We ran HSE on InAlO3 (R3c, #161) and found that its average electron effective mass is 0.31 m₀.
When CuGaSi2O6 (R3, #146) is calculated with GLLB-SC, the average electron effective mass is 0.39 m₀.
When Rb2SnSb2 (Ibam, #72) is calculated with GGA-PBEsol, the average electron effective mass is 1.17 m₀.
When monoclinic benzene (C6H6) is calculated with r²SCAN+D3(BJ)-ATM, the average electron effective mass is 1.44 m₀.
When KZnCoH6 (P312, #149) is calculated with TASK, the average electron effective mass is 1.23 m₀.
When silicon tetrahydride (I-43m, #217) (at 1 gigapascals) is calculated with rVV10, the average electron effective mass is 0.80 m₀.
We ran LDA on BaSr2Lu2O6 (I4/mmm, #139) and found that its average electron effective mass is 1.13 m₀.
When CsLuCl2Br2 (R3m, #160) (at 2 gigapascals) is calculated with r²SCAN (remark: doubtful), the average electron effective mass is 1.57 m₀.
When TiMnO4 (P2_1/c, #14) is calculated with r²SCAN, the average electron effective mass is 0.62 m₀.
We ran r²SCAN on MgMoN2 (P6_3/mmc, #194) (-1.5% (0001) biaxial strain) (remark: doubtful) and found that its average electron effective mass is 0.68 m₀.
When ordered Hf0.75Zr0.25S2 (R-3m, #166) (+2.4% axial strain in the [1-100] direction) is calculated with r²SCAN+D3(BJ), the average electron effective mass is 0.48 m₀.
When Cd6SSe2Te3 (Pmm2) is calculated with GGA-PBEsol, the average electron effective mass is 0.05 m₀.